{"compound": "ScY2N3", "space_group": "P-3m1", "method": "MACE-MPA-0 (machine-learned potential)", "elastic constant C44 [GPa]": 132.7, "Poisson's ratio (Hill average)": 0.195, "longitudinal speed of sound in a polycrystal [km/s]": 8.104, "transverse speed of sound in a polycrystal [km/s]": 4.991, "elastic Debye temperature [K]": 685.0}
{"compound": "monoclinic Bi3LiNa2S6", "space_group": "P2/m", "method": "PET-MAD-S 1.6 (machine-learned potential)", "lowest optical phonon at the zone centre (negative if imaginary) [cm⁻¹]": -152.7}